Simulation summary

m-HfO2 (-111) slab in vacuum (P21/c, 6 cation layers), clean surfaces, 1 Ba substituting for Hf and 1 O vacancy per 44 Å² cell, dopants in the central layers / r2SCAN+rVV10 (remark: not checked against measurements) / solution energy (taking up rock-salt BaO and giving off monoclinic HfO2) 2.178 eV per Ba / magnitude of the change on doping in the vacuum-level step 0.37 eV